DFT results

SnAg3Au3In5 (space group P3m1) was studied in PET-OMat-S (machine-learned potential), where its frequency of the lowest Γ-point optical mode (negative values denote imaginary frequencies) equals 14.25 1/cm. Within EAM (force field), Ag3Cu4 (space group I4/mmm) ((001)-plane biaxial strain: -3%) (remark: doubtful: it relaxed to a cell whose proportions differ from the given one's by over 8%) is found to have a strain-induced change in total energy of 8.218 meV per atom and a half-trace of the in-plane stress tensor (compression negative) of -3.840 GPa. Within r²SCAN, Sr2FeTaO6 (space group P4/mmm) (+1% biaxial strain in the (001) plane) is found to have a magnetization M of 0.5 Bohr magnetons per atom. Within r²SCAN, Ag4SnSiS6 (space group Cm) is found to have a mass per unit volume of 4.687 g/cm^3, an avg. NN distance r_NN of 2.329 Å, a length of lattice vector a of 7.118 Å, a unit-cell parameter b of 11.88 Å, a lattice constant c of 7.147 Å and a β (conventional cell) of 115.4 degrees. Within WC, CuHf (space group Pm-3m) is found to have an E_f of -0.1 eV per atom. Within r²SCAN+rVV10, Sn2VS3Te3 (space group P3m1) is found to have a mass per unit volume of 5.448 g/cm^3, an avg. NN distance r_NN of 2.675 Å, a length of lattice vector a of 3.773 Å, a lattice constant c of 18.97 Å and a mean V-site bond distance (CN = 3) of 2.379 Å. Li8Pb (space group I4/mmm) was studied in PET-OMat-S (machine-learned potential), where its single-crystal elastic constant C11 equals 42.31 GPa, its single-crystal elastic constant C12 equals -0.35 GPa, its single-crystal elastic constant C13 equals 9.31 GPa, its single-crystal elastic constant C33 equals 38.49 GPa and its single-crystal elastic constant C44 equals 10.70 GPa. Within r²SCAN, ZrIr7 (space group Fm-3m) is found to have a compression modulus of 331 GPa. TiNb4 (space group C2/m) was studied in r²SCAN, where its density of electronic states g(E) within roughly 0.2 eV on either side of the Fermi level equals 1.347 states/eV per atom, its modulus of rigidity (Hill average) equals 35.09 GPa, its modulus of elasticity (Hill average) equals 98.20 GPa, its Voigt-Reuss-Hill Poisson ratio ν_VRH equals 0.399, its longitudinal acoustic velocity (polycrystalline average) equals 5.168 km s⁻¹ and its v_t (polycrystal) equals 2.118 km s⁻¹. Cu3AsSeS3 (space group Amm2) was studied in mBEEF (remark: doubtful: it includes the strain energy of another functional's geometry), where its E_f equals -0.2 eV per atom. Measurements on V2O5 (phase not stated) find an optical gap of 2.2 eV (undoped). beta-V2O5 ((001)-plane biaxial strain: -1%) was studied in rSCAN, where its calculated electronic band gap equals 1.8 eV. TaCu3Al2 (space group P63/mmc) was studied in r²SCAN, where its volume equals 14 A^3/atom.